Calculated properties

At the DFT-r2SCAN level, Mn3NiP2 (Pmc2_1) shows a mean Bader charge (Mn) of 0.79 e, a mean Bader charge (Ni) of -0.05 e and a mean Bader charge (P) of -1.16 e. At the r2SCAN+U+rVV10 level, KCdFe2Br8 (C2/m) shows a mean Bader charge (K) of 0.88 e, a mean Bader charge (Cd) of 1.10 e, a mean Bader charge (Fe) of 1.33 e and a mean Bader charge (Br) of -0.58 e. According to DFT-r2SCAN, Ca3Ga2Si3O12 (Ia-3d) has a mean Bader charge (Ca) of 1.61 e, a mean Bader charge (Ga) of 2.07 e, a mean Bader charge (Si) of 3.30 e and a mean Bader charge (O) of -1.57 e. At the DFT-r2SCAN level, RaZnH4 (Pnma) shows a mean Bader charge (Ra) of 1.55 e, a mean Bader charge (Zn) of 0.63 e and a mean Bader charge (H) of -0.55 e.